First-principles data

Calculations on monoclinic Al$_{7}$Au$_{4}$Sc$_{3}$ (C2/m) with r²SCAN yield an ε′(633 nm) of -3.0 and an imaginary permittivity ε″ at 633 nm of 21. With r²SCAN+rVV10, we obtain for orthorhombic Ag$_{2}$AsSSe$_{2}$ (Cmc2$_{1}$) an ε′(633 nm) of 6.6 and an imaginary permittivity ε″ at 633 nm of 1.7. With r²SCAN, we obtain for monoclinic Cr$_{2}$V$_{4}$W$_{3}$ (C2/m) an ε′(633 nm) of 1.3 and an imaginary permittivity ε″ at 633 nm of 27. Calculations on tetragonal GaMgPd$_{4}$Sc$_{2}$ (P4/mmm) with r²SCAN yield an ε′(633 nm) of -2.8 and an imaginary permittivity ε″ at 633 nm of 6.5. With r²SCAN, we obtain for tetragonal AgAlAu$_{2}$ (I4/mmm) an ε′(633 nm) of -12 and an imaginary permittivity ε″ at 633 nm of 12. With r²SCAN, we obtain for rhombohedral La$_{4}$Ru$_{2}$Zn (R$\bar{3}$m) an ε′(633 nm) of 4.7 and an imaginary permittivity ε″ at 633 nm of 19. Calculations on Heusler MgPd$_{2}$Sb with r²SCAN yield an ε′(633 nm) of 7.6 and an imaginary permittivity ε″ at 633 nm of 12. Calculations on hexagonal Ga$_{2}$HfPd$_{4}$Sc (P$\bar{6}$m2) with r²SCAN yield an ε′(633 nm) of 0.78 and an imaginary permittivity ε″ at 633 nm of 7.7. With r²SCAN+rVV10, we obtain for tetragonal Se$_{5}$Sr$_{4}$Y (I4/m) an ε′(633 nm) of 3.2 and an imaginary permittivity ε″ at 633 nm of 0.31. With r²SCAN, we obtain for rhombohedral Au$_{3}$Sr$_{2}$ (R$\bar{3}$m) an ε′(633 nm) of -7.7 and an imaginary permittivity ε″ at 633 nm of 6.8. Calculations on tetragonal NbRh$_{4}$Ti$_{5}$ (P4/mmm) with r²SCAN yield an ε′(633 nm) of 1.0 and an imaginary permittivity ε″ at 633 nm of 17. With r²SCAN, we obtain for CrB-type SiY an ε′(633 nm) of 7.3 and an imaginary permittivity ε″ at 633 nm of 15. Calculations on orthorhombic Pt$_{2}$Si$_{3}$Y$_{2}$ (Cmcm) with r²SCAN yield an ε′(633 nm) of 6.4 and an imaginary permittivity ε″ at 633 nm of 19. Calculations on orthorhombic Mg$_{5}$Rh$_{6}$Sc (Cmmm) with r²SCAN yield an ε′(633 nm) of -3.7 and an imaginary permittivity ε″ at 633 nm of 14. With r²SCAN, we obtain for monoclinic Pt$_{6}$RhW$_{2}$ (C2/m) an ε′(633 nm) of -6.7 and an imaginary permittivity ε″ at 633 nm of 33. Calculations on tetragonal CaP$_{3}$Ru$_{4}$ (P4/mmm) with r²SCAN yield an ε′(633 nm) of 0.72 and an imaginary permittivity ε″ at 633 nm of 10. With r²SCAN, we obtain for monoclinic Ga$_{5}$Mg$_{2}$ (C2/m) an ε′(633 nm) of -45 and an imaginary permittivity ε″ at 633 nm of 29. Calculations on SrCaGa2 (Cmcm) with r²SCAN yield an ε′(633 nm) of -3.8 and an imaginary permittivity ε″ at 633 nm of 15. With r²SCAN, we obtain for orthorhombic Ca$_{2}$PtSi$_{3}$ (Fmmm) an ε′(633 nm) of 7.2 and an imaginary permittivity ε″ at 633 nm of 11. Calculations on rhombohedral AlGa$_{2}$LaPd$_{4}$ (R$\bar{3}$m) with r²SCAN yield an ε′(633 nm) of -9.9 and an imaginary permittivity ε″ at 633 nm of 8.9. Calculations on hexagonal Hf$_{2}$Mo$_{3}$Si (P6$_{3}$/mmc) with r²SCAN yield an ε′(633 nm) of 0.94 and an imaginary permittivity ε″ at 633 nm of 29. Calculations on monoclinic C$_{2}$NO$_{3}$Y$_{6}$ (C2/m) with r²SCAN yield an ε′(633 nm) of 5.4 and an imaginary permittivity ε″ at 633 nm of 3.6. Calculations on tetragonal EuNNi$_{2}$Si$_{2}$ (I4/mmm) with r²SCAN yield an ε′(633 nm) of -1.7 and an imaginary permittivity ε″ at 633 nm of 6.9. With r²SCAN, we obtain for Lu$_{2}$O$_{7}$Rh$_{2}$ pyrochlore an ε′(633 nm) of 5.9 and an imaginary permittivity ε″ at 633 nm of 0.67. With r²SCAN, we obtain for monoclinic KNi$_{2}$P$_{2}$ (C2/m) an ε′(633 nm) of -2.1 and an imaginary permittivity ε″ at 633 nm of 18. With r²SCAN, we obtain for monoclinic GeNiTe (P2$_{1}$/c) an ε′(633 nm) of 11 and an imaginary permittivity ε″ at 633 nm of 32. With r²SCAN, we obtain for tetragonal Ir$_{5}$Sc$_{4}$Zn (P4/mmm) an ε′(633 nm) of -7.2 and an imaginary permittivity ε″ at 633 nm of 15. Calculations on hexagonal Co$_{3}$Zr$_{7}$ (P6$_{3}$mc) with r²SCAN yield an ε′(633 nm) of -2.2 and an imaginary permittivity ε″ at 633 nm of 28. Calculations on tetragonal BiIn$_{2}$Mg$_{4}$ (I$\bar{4}$2d) with r²SCAN yield an ε′(633 nm) of -21 and an imaginary permittivity ε″ at 633 nm of 21. Calculations on cubic CuInScZn (F$\bar{4}$3m) with r²SCAN yield an ε′(633 nm) of 6.1 and an imaginary permittivity ε″ at 633 nm of 31. Calculations on hexagonal Au$_{2}$CaZn$_{3}$ (P6/mmm) with r²SCAN yield an ε′(633 nm) of -19 and an imaginary permittivity ε″ at 633 nm of 9.5. With r²SCAN, we obtain for ScHfCoCu (F-43m) an ε′(633 nm) of -0.96 and an imaginary permittivity ε″ at 633 nm of 19.